Simulation summary

Calculations on SiH2(NEt2)2 adsorbed on bare β-Ga2O3(010) (undissociated, 0.49 molecules/nm²) with r2SCAN+rVV10 (remark: partly dissociated, with a bond stretched by over 18%; the surface is metastable, as it has a lower form; at best metastable, as a reacted form is lower in r2SCAN+rVV10) yield a shortest adsorbate–surface Si–O distance of 1.75 Å, a shortest adsorbate–surface N–Ga distance of 2.00 Å, a shortest adsorbate–surface H–Ga distance of 1.65 Å, a largest change in Si–N bond distance upon adsorption of 0.287 Å, a largest change in Si–H bond distance upon adsorption of 0.278 Å and a largest change in C–N bond distance upon adsorption of 0.046 Å.